Calculated properties

[DFT-r2SCAN] low-density a-InGaZnO4 model with ρ = 4.75 g·cm⁻³, 12 O atoms (those within 4 Å of the defect) at an O vacancy holding one H (charge +1; as H on metal; the missing O was bonded to 3 In; nearest metals In at 2.0 Å, In at 2.2 Å, In at 2.3 Å, Ga at 3.2 Å and Zn at 3.6 Å) (remark: not checked against measurements; a learned potential made the glass; without the cell's charged background, about 0.2 eV higher per unit of positive charge): mean initial-state O 1s binding-energy shift (relative to the same atoms without the defect) = 0.21 eV